At the HSE level, hexagonal ThNF (P63mc, no. 186) shows a volume of 15.8 Å³/atom.
According to HSE, monoclinic ErNbO4 (remark: 4f levels left out) has a calculated band gap of 5.28 eV.
At the GGA-PBEsol level, tetragonal RbNaZrF6 (P4/nmm, no. 129) shows a calculated least direct gap of 6.99 eV.
According to r²SCAN, cubic Pd6BeTl2 (Fm-3m, no. 225) has a volume of 15.9 Å³/atom.
At the r²SCAN level, tetragonal SrCaSb (I4/mmm, no. 139) (no spin) shows a bulk modulus of 35 GPa.
At the r²SCAN level, hexagonal Sc2In (P63/mmc, no. 194) shows an energy of formation of -0.48 eV/atom.
According to GGA-PBE, tetragonal BeB2C2 (I-42d, no. 122) has a net moment of 0.00 μB/atom.
At the r2SCAN+U level, Li2CoFe3O6 (C2) shows a volume of 9.2 Å³/atom.
According to r²SCAN, tetragonal Th2SnN2Br (P4/nmm, no. 129) has an energy of formation of -1.78 eV/atom.
At the GGA-PBE level, orthorhombic ZnBeS2 (Pna21, no. 33) shows a calculated least direct gap of 3.44 eV.
According to r²SCAN, cubic CaAu (Pm-3m, no. 221) (no spin) has a density of 8.40 g/cm³, a cohesive energy of 3.57 eV/atom and a states at Fermi level of 0.66 per eV per atom.
According to r2SCAN+U+rVV10, monoclinic CuMnBr4 (P2/c, no. 13) has a density of 4.96 g/cm³ and an energy above competing phases of 77 meV/atom.